Simulation summary

The S primary knock-on atom (PKA) in molybdenum disulfide (MoS₂) (2H stacking, CN = 3 (Mo), 150-atom cell, 0 K, cell parameters from r2SCAN+rVV10, launched in the [-0.18 -0.82 1 0.12] direction, 50° off the nearest bond, miss distance 0.8 Å from the Mo atom 3.9 Å in front, one MD trajectory, 24.8 eV PKA) was studied in r2SCAN molecular dynamics, where its kinetic energy of the struck atom (at 38.94 fs) equals 5.32 eV, its kinetic energy of the struck atom (at 59.2 fs) equals 3.19 eV, its kinetic energy of the struck atom (at 89.38 fs) equals 0.08 eV, its kinetic energy of the struck atom (at 132.53 fs) equals 0.40 eV, its kinetic energy of the struck atom (at 197.31 fs) equals 0.22 eV and its kinetic energy of the struck atom (at 299.04 fs) equals 0.33 eV.
The Ga primary knock-on atom (PKA) in gallium antimonide (GaSb) (space group F4̄3m, No. 216) (11.9 eV PKA bonded to 4 Sb, 144-atom supercell, 0 K, recoil along [1 1 0.17], 28° from the direction to a bonded neighbor, impact parameter 0.5 Å relative to the Ga atom 4.3 Å ahead, single trajectory) was studied in r2SCAN molecular dynamics, where its kinetic energy of the struck atom (at 657.29 fs) equals 0.04 eV.
The N primary knock-on atom (PKA) in silicon nitride (Si₃N₄) (β-Si₃N₄ structure, on a threefold axis, 3-fold coordinated by Si, 182-atom supercell at 0 K, PKA direction about 3° off a bond axis, pointing toward that neighbour, 3° from the nearest bond direction, 87° from the c axis, impact parameter 0.1 Å with the Si atom 1.7 Å ahead, single trajectory at a PKA energy of 51.4 eV) was studied in r2SCAN molecular dynamics, where its kinetic energy of the struck atom (at 26.03 fs) equals 6.32 eV, its kinetic energy of the struck atom (at 39.06 fs) equals 1.39 eV, its kinetic energy of the struck atom (at 58.71 fs) equals 0.14 eV, its kinetic energy of the struck atom (at 89.22 fs) equals 0.41 eV, its kinetic energy of the struck atom (at 130.96 fs) equals 0.33 eV and its kinetic energy of the struck atom (at 196.8 fs) equals 0.14 eV.
The O primary knock-on atom (PKA) in IGZO (InGaZnO₄) (layered, Ga/Zn ordered, cell edges b < a < c, bound to 1 Ga and 3 In, 182 atoms in the cell, 0 K, PKA direction some 3° off [001] (56° from the nearest bond direction), aimed 1.7 Å wide of the O atom 4.5 Å ahead, one 15.7 eV recoil trajectory) was studied in r2SCAN molecular dynamics (remark: may be off, as a trajectory didn't conserve energy well), where its kinetic energy of the struck atom (at 311.51 fs) equals 0.01 eV and its kinetic energy of the struck atom (at 469 fs) equals 0.02 eV.
Within r2SCAN molecular dynamics, the In primary knock-on atom (PKA) in GaInAs₂ (ZB with CuAu ordering, 4 As nearest neighbours, 144-atom cell, 0 K, PKA direction ~3° off [111], 2° off the nearest-neighbour bond, straight-line miss distance 0.1 Å at the As atom 2.6 Å ahead, single run at 10.9 eV) is found to have a kinetic energy of the struck atom (at 75.88 fs) of 0.02 eV, a kinetic energy of the struck atom (at 114.81 fs) of 0.03 eV, a kinetic energy of the struck atom (at 167.12 fs) of 0.18 eV, a kinetic energy of the struck atom (at 249.62 fs) of 0.00 eV, a kinetic energy of the struck atom (at 377.12 fs) of 0.09 eV and a kinetic energy of the struck atom (at 557.12 fs) of 0.30 eV.
A recoiling F atom in AlF3 (α-AlF3 structure, bonded to 2 Al, 176-atom cell at 0 K, kicked along [-0.81 -0.19 1 0.1], 79° from pointing at a bonded neighbour, on a line that passes 0.8 Å from the F atom 3.3 Å ahead, one trajectory after a recoil of 35.7 eV) was studied in r2SCAN molecular dynamics, where its kinetic energy of the struck atom (at 2.95 fs) equals 34.52 eV, its kinetic energy of the struck atom (at 4.14 fs) equals 33.46 eV, its kinetic energy of the struck atom (at 5.94 fs) equals 31.21 eV, its kinetic energy of the struck atom (at 9.07 fs) equals 25.95 eV, its kinetic energy of the struck atom (at 13.95 fs) equals 13.46 eV and its kinetic energy of the struck atom (at 20.49 fs) equals 1.51 eV.
Within r2SCAN molecular dynamics, the W primary knock-on atom (PKA) in tungsten disulfide (WS₂) (2H, PKA with 6 S neighbours, 150 atoms, T = 0 K, r2SCAN+rVV10 lattice, ≈3° from one bond vector, heading into that neighbour, 3° from the closest bond vector, θc = 130°, passing 0.1 Å from the S atom 2.4 Å ahead, one run with E_PKA = 27.1 eV) is found to have a kinetic energy of the struck atom (at 93.78 fs) of 6.03 eV, a kinetic energy of the struck atom (at 142.21 fs) of 1.34 eV, a kinetic energy of the struck atom (at 213.3 fs) of 0.83 eV, a kinetic energy of the struck atom (at 316.9 fs) of 0.54 eV, a kinetic energy of the struck atom (at 474.34 fs) of 0.25 eV and a kinetic energy of the struck atom (at 707.9 fs) of 0.02 eV.
Within r2SCAN molecular dynamics, the Sb primary knock-on atom (PKA) in antimony telluride (Sb₂Te₃) (tetradymite structure, 6 bonded Te neighbours, 140-atom simulation cell, 0 K, lattice from r2SCAN+rVV10, PKA velocity along [-0.07 1 -0.93 -0.04], misaligned 44° from the nearest bond direction, straight-line closest approach 2.0 Å to the Sb atom 3.8 Å downstream, single MD trajectory after a 9.95 eV recoil) is found to have a kinetic energy of the struck atom (at 8.03 fs) of 9.73 eV, a kinetic energy of the struck atom (at 10.9 fs) of 9.52 eV, a kinetic energy of the struck atom (at 16.73 fs) of 8.90 eV, a kinetic energy of the struck atom (at 22.79 fs) of 8.00 eV, a kinetic energy of the struck atom (at 36.19 fs) of 5.77 eV and a kinetic energy of the struck atom (at 52.06 fs) of 4.24 eV.
Within r2SCAN molecular dynamics, a recoiling O atom in HfO2 (monoclinic baddeleyite structure, axes a < b < c, β = 99°, bonded to 3 Hf, 192-atom cell at 0 K, kicked about 3° off [100], 34° from pointing at a bonded neighbour, on a line that passes 1.1 Å from the O atom 2.8 Å ahead, one trajectory after a recoil of 27.1 eV) is found to have a kinetic energy of the struck atom (at 313.71 fs) of 0.08 eV and a kinetic energy of the struck atom (at 467.46 fs) of 0.01 eV.
The N primary knock-on atom (PKA) in disilicon dinitride oxide (Si₂N₂O) (sinoite-type, a > b > c, coordinated by 3 Si, 200-atom cell, T = 0 K, initial velocity along [-0.36 -1 0.1], 69° from a bond vector toward a neighbor, aimed to miss the O atom 4.1 Å ahead by 0.2 Å, one run at a recoil energy of 17.2 eV) was studied in r2SCAN molecular dynamics, where its kinetic energy of the struck atom (at 294.16 fs) equals 0.11 eV.